Calculated properties

## tetragonal Y2NiPd3Ga4 [P-4m2]
r2SCAN results
density of states at the Fermi energy: 0.61 per eV per atom

## PtRh3Te8 [C2/m]
r2SCAN+rVV10 results
density of states at the Fermi energy: 0.42 per eV per atom

## tetragonal Zn12Sn [I4/mmm]
r2SCAN results
density of states at the Fermi energy: 0.27 per eV per atom

## orthorhombic V3Au [Cmmm]
r2SCAN results
density of states at the Fermi energy: 0.67 per eV per atom

## Cu3Sb [Fm-3m]
r2SCAN results
density of states at the Fermi energy: 0.26 per eV per atom

## La2Zn3Ge4 [Cmce]
r2SCAN results
density of states at the Fermi energy: 0.37 per eV per atom

## Zr3Rh2Ir [Cmmm]
r2SCAN results
density of states at the Fermi energy: 0.89 per eV per atom

## tetragonal SrCu9Ga4 [I4/mcm]
r2SCAN results
density of states at the Fermi energy: 0.42 per eV per atom

## orthorhombic V2MoSi6 [C222]
r2SCAN results
density of states at the Fermi energy: 0.39 per eV per atom

## orthorhombic La3CoTe [Pnma]
r2SCAN+rVV10 results
density of states at the Fermi energy: 0.41 per eV per atom

## hexagonal LaAuSi [P-6m2]
r2SCAN results
density of states at the Fermi energy: 0.72 per eV per atom

## triclinic RhV4S8 [P-1]
r2SCAN results
density of states at the Fermi energy: 0.15 per eV per atom